First-principles data

| crystal | space group | case | functional | remark | result |
|---|---|---|---|---|---|
| ordered AlP0.75As0.25 | R3m, no. 160 | (0001) biaxial strain, ε = -1.5% | OFR2 | - | energy difference ΔE with respect to the unstrained lattice 5.848 meV atom⁻¹; average in-plane stress (σxx + σyy)/2 (tensile > 0) -2.903 GPa |
| Ba5Ta4O15 | P-3m1, no. 164 | ε_[1-100] = +0.8%, uniaxial | PET-OMat-S (machine-learned potential) | - | energy difference ΔE with respect to the unstrained lattice 0.525 meV atom⁻¹; σ (uniaxial, tension positive) 1.380 GPa |
| ordered Cd0.75Hg0.25S0.25Te0.75 | P3m1, no. 156 | ε_[11-20] = -0.5%, uniaxial | r2SCAN+D4+SOC | - | energy difference ΔE with respect to the unstrained lattice 0.099 meV atom⁻¹; σ (uniaxial, tension positive) -0.194 GPa |
| ZnSnSb2 | I-42d, no. 122 | +3.6% biaxial (001) strain at constant perpendicular cell length | AM05 | - | energy difference ΔE with respect to the unstrained lattice 22.86 meV atom⁻¹; average in-plane stress (σxx + σyy)/2 (tensile > 0) 3.059 GPa |
| B3As2Sb | I-4m2, no. 119 | (001) biaxial strain, ε = +2% | DFT-r2SCAN | - | energy difference ΔE with respect to the unstrained lattice 10.02 meV atom⁻¹; average in-plane stress (σxx + σyy)/2 (tensile > 0) 5.173 GPa |
| CuNbO3 | C2/m, no. 12 | (001) biaxial strain, ε = -1% | r2SCAN+rVV10+SOC | - | energy difference ΔE with respect to the unstrained lattice 0.999 meV atom⁻¹; average in-plane stress (σxx + σyy)/2 (tensile > 0) -1.247 GPa |
| AlSb | - | ε_[110] = -1%, uniaxial | DFT-PBEsol | - | energy difference ΔE with respect to the unstrained lattice 0.727 meV atom⁻¹; σ (uniaxial, tension positive) -0.794 GPa |
| Y3Ru2Au | P4/mmm, no. 123 | ε_[100] = +3%, uniaxial | r2SCAN+rVV10 | doubtful | energy difference ΔE with respect to the unstrained lattice 6.572 meV atom⁻¹ |
| T′-La2CuO4 | - | (100) biaxial strain, ε = -0.75% | CHGNet 0.3.0 (machine-learned potential) | - | energy difference ΔE with respect to the unstrained lattice 0.716 meV atom⁻¹; average in-plane stress (σxx + σyy)/2 (tensile > 0) -1.065 GPa |
| FeSi-type RuSi | P213 | +0.75% biaxial strain in the (001) plane | DFT-r2SCAN | - | energy difference ΔE with respect to the unstrained lattice 1.310 meV atom⁻¹; average in-plane stress (σxx + σyy)/2 (tensile > 0) 2.256 GPa |
| SrLa2S2F4 | I4/mmm, no. 139 | (001) biaxial strain, ε = -0.5% | DFT-r2SCAN | - | energy difference ΔE with respect to the unstrained lattice 0.430 meV atom⁻¹; average in-plane stress (σxx + σyy)/2 (tensile > 0) -0.772 GPa |
| CdTe | - | +3% [001]/[110] shear strain | DFT-r2SCAN | - | energy difference ΔE with respect to the unstrained lattice 1.966 meV atom⁻¹; tangential stress 0.595 GPa |
| Mg2ZnO3 | P4/nmm, no. 129 | ε_[100] = -1.5%, uniaxial | DFT-PBEsol | - | energy difference ΔE with respect to the unstrained lattice 1.900 meV atom⁻¹; σ (uniaxial, tension positive) -4.274 GPa |
| La2Zn2AsSbO2 | P4mm, no. 99 | (001) biaxial strain, ε = +1.6% | DFT-PBEsol | - | energy difference ΔE with respect to the unstrained lattice 4.483 meV atom⁻¹; average in-plane stress (σxx + σyy)/2 (tensile > 0) 2.222 GPa |
| ZrN | P-62m, no. 189 | (0001) biaxial strain, ε = +2.4% | PET-OMAD-S (machine-learned potential) | - | energy difference ΔE with respect to the unstrained lattice 19.44 meV atom⁻¹; average in-plane stress (σxx + σyy)/2 (tensile > 0) 9.811 GPa |
| CsNaPdH2 | I4mm, no. 107 | (001) biaxial strain, ε = -1.5% | DFT-r2SCAN | - | energy difference ΔE with respect to the unstrained lattice 1.241 meV atom⁻¹; average in-plane stress (σxx + σyy)/2 (tensile > 0) -0.602 GPa |
| β-Ga2O3 | - | (100) biaxial strain, ε = +1.2% | DFT-PBEsol | - | energy difference ΔE with respect to the unstrained lattice 2.184 meV atom⁻¹; average in-plane stress (σxx + σyy)/2 (tensile > 0) 2.745 GPa |
| ordered Sc0.25In0.5Al0.25N | Cmmm, no. 65 | ε_[001] = -3%, uniaxial | DFT-PBEsol | - | energy difference ΔE with respect to the unstrained lattice 11.16 meV atom⁻¹; σ (uniaxial, tension positive) -10.78 GPa |
| InGaAsP | P-4m2 | -0.75% uniaxial strain along [001] | DFT-PBEsol | - | energy difference ΔE with respect to the unstrained lattice 0.284 meV atom⁻¹; σ (uniaxial, tension positive) -0.502 GPa |
| ordered SnS0.4Te0.6 | Cm, no. 8 | +2% biaxial (001) strain at constant perpendicular cell length | DFT-r2SCAN | - | energy difference ΔE with respect to the unstrained lattice -1.556 meV atom⁻¹; average in-plane stress (σxx + σyy)/2 (tensile > 0) 1.187 GPa |
| 1T-HfSe2 | P-3m1, no. 164 | ε_[1-100] = +0.8%, uniaxial | r2SCAN+D3(BJ) | - | energy difference ΔE with respect to the unstrained lattice 0.593 meV atom⁻¹; σ (uniaxial, tension positive) 0.943 GPa |
| CaGe2O5 | P-1 | +2% biaxial strain in the (100) plane | rigid-ion Morse (force field) | doubtful | energy difference ΔE with respect to the unstrained lattice 8.384 meV atom⁻¹; average in-plane stress (σxx + σyy)/2 (tensile > 0) 5.528 GPa |
| TiTaMnNi | F-43m | -1% biaxial strain in the (001) plane | PET-MAD-S 1.6 (machine-learned potential) | - | energy difference ΔE with respect to the unstrained lattice -0.693 meV atom⁻¹; average in-plane stress (σxx + σyy)/2 (tensile > 0) 0.874 GPa |
| In4Al3As2Sb5 | R3m, no. 160 | ε_[0001] = +2%, uniaxial | DFT-PBEsol | - | energy difference ΔE with respect to the unstrained lattice 3.097 meV atom⁻¹; σ (uniaxial, tension positive) 1.639 GPa |
| Si6CSn2Ge3 | C2, no. 5 | (001) biaxial strain, ε = +1.6% | DFT-r2SCAN | - | energy difference ΔE with respect to the unstrained lattice 5.857 meV atom⁻¹; average in-plane stress (σxx + σyy)/2 (tensile > 0) 2.771 GPa |
| CdHgZn2S4 | Cm | +1.5% uniaxial strain along [010], other dimensions held | DFT-r2SCAN | - | energy difference ΔE with respect to the unstrained lattice 1.514 meV atom⁻¹; σ (uniaxial, tension positive) 1.425 GPa |
| InAlS3 | R3c, no. 161 | -4.5% strain along [0001], no Poisson relaxation | PET-OMat-S (machine-learned potential) | - | energy difference ΔE with respect to the unstrained lattice 15.94 meV atom⁻¹; σ (uniaxial, tension positive) -5.883 GPa |
| NaLuS2 | R-3m, no. 166 | +3% biaxial (0001) strain at constant perpendicular cell length | rev-vdW-DF2 | - | energy difference ΔE with respect to the unstrained lattice 17.21 meV atom⁻¹; average in-plane stress (σxx + σyy)/2 (tensile > 0) 3.991 GPa |
| HgMoO4 | C2/c, no. 15 | (100) biaxial strain, ε = +1.2% | DFT-r2SCAN | - | energy difference ΔE with respect to the unstrained lattice 1.046 meV atom⁻¹; average in-plane stress (σxx + σyy)/2 (tensile > 0) 0.989 GPa |
| TaW5 | Cmmm | -2.4% uniaxial strain along [001] | EAM (force field) | - | energy difference ΔE with respect to the unstrained lattice 10.87 meV atom⁻¹; σ (uniaxial, tension positive) -8.875 GPa |
| MgCd2S3 | P3m1, no. 156 | (0001) biaxial strain, ε = -1% | DFT-PBEsol | - | energy difference ΔE with respect to the unstrained lattice 1.396 meV atom⁻¹; average in-plane stress (σxx + σyy)/2 (tensile > 0) -0.933 GPa |
| SrSbBiO6 | P312, no. 149 | +3% strain along [11-20], no Poisson relaxation | PET-OMat-S (machine-learned potential) | - | energy difference ΔE with respect to the unstrained lattice 7.772 meV atom⁻¹; σ (uniaxial, tension positive) 5.117 GPa |